{"compound": "ilmenite-type MnNiO3", "space_group": "R-3, no. 148", "system": "-1.6% (11-20) biaxial strain", "method": "GGA-PBEsol", "remark": "doubtful", "reciprocal of the direction-averaged inverse hole effective mass [m₀]": 1.277}
{"compound": "Li3GeC2", "space_group": "Imm2, no. 44", "method": "GGA-PBEsol", "remark": "doubtful", "reciprocal of the direction-averaged inverse hole effective mass [m₀]": 0.982}
{"compound": "Ge3Si", "space_group": "R3m, no. 160", "system": "-3% (10-10) biaxial strain, out-of-plane dimension fixed", "method": "GGA-PBE", "remark": "doubtful: the gap is so narrow that the bands may be inverted", "reciprocal of the direction-averaged inverse hole effective mass [m₀]": 0.091}
{"compound": "K2Sn2O3", "space_group": "I213, no. 199", "system": "+0.8% (111) biaxial strain", "method": "GGA-PBEsol", "reciprocal of the direction-averaged inverse hole effective mass [m₀]": 0.209, "E_strain [meV/atom]": 0.289, "mean in-plane stress σ∥ (positive = tensile) [GPa]": 0.451}
{"compound": "Ag2LiScCl6", "space_group": "Fm-3m, no. 225", "system": "under 1.5 GPa pressure", "method": "GGA-PBE", "reciprocal of the direction-averaged inverse hole effective mass [m₀]": 1.384}
{"compound": "CsSr2AsI2", "space_group": "P-6m2, no. 187", "method": "GGA-PBEsol", "reciprocal of the direction-averaged inverse hole effective mass [m₀]": 0.767, "G_VRH [GPa]": 12.82, "VRH-averaged elastic modulus E [GPa]": 32.44, "elastic constant C11 [GPa]": 37.23, "elastic constant C12 [GPa]": 17.41}
{"compound": "Ga2AlPAs2", "space_group": "I-4m2", "system": "-2.4% biaxial strain in the (100) plane", "method": "GGA-PBEsol", "reciprocal of the direction-averaged inverse hole effective mass [m₀]": 0.193, "E_strain [meV/atom]": 13.25, "mean in-plane stress σ∥ (positive = tensile) [GPa]": -4.027}
{"compound": "bismuth sodium titanate (NaBiTi2O6)", "space_group": "P4mm, no. 99", "method": "r²SCAN", "remark": "doubtful: it relaxed to a cell whose proportions differ from the given one's by over 8%", "reciprocal of the direction-averaged inverse hole effective mass [m₀]": 1.536}
{"compound": "InGa5P3As3", "space_group": "P3m1, no. 156", "system": "under 1.5 GPa pressure", "method": "LDA", "reciprocal of the direction-averaged inverse hole effective mass [m₀]": 0.081}
{"compound": "Sn2OF2", "space_group": "C2/m", "method": "r2SCAN+rVV10", "remark": "doubtful", "reciprocal of the direction-averaged inverse hole effective mass [m₀]": 0.738}
{"compound": "sodium metasilicate (Na2SiO3)", "space_group": "Cmc21, no. 36", "system": "+2% (010) biaxial strain, out-of-plane dimension fixed", "method": "GGA-PBEsol", "remark": "doubtful", "reciprocal of the direction-averaged inverse hole effective mass [m₀]": 3.264}
{"compound": "In2GaAlN4", "space_group": "P3m1", "system": "+0.5% biaxial strain in the (0001) plane", "method": "GGA-PBEsol", "reciprocal of the direction-averaged inverse hole effective mass [m₀]": 0.276, "E_strain [meV/atom]": 0.549, "mean in-plane stress σ∥ (positive = tensile) [GPa]": 1.473}
{"compound": "Bi2VAsO8", "space_group": "I-4, no. 82", "system": "+0.8% (110) biaxial strain", "method": "GGA-PBEsol", "remark": "doubtful", "reciprocal of the direction-averaged inverse hole effective mass [m₀]": 1.150}
{"compound": "B3P2As", "space_group": "Imm2, no. 44", "method": "PBEsol+D3(BJ)", "reciprocal of the direction-averaged inverse hole effective mass [m₀]": 0.275}
{"compound": "MgCdAl4O8", "space_group": "F-43m", "method": "GGA-PBEsol", "reciprocal of the direction-averaged inverse hole effective mass [m₀]": 1.066}
{"compound": "α-calcium pentafluoroaluminate", "system": "shear strain of +1.5% between the [001] and [010] directions", "method": "PBE+D3(BJ)", "remark": "doubtful", "reciprocal of the direction-averaged inverse hole effective mass [m₀]": 5.091}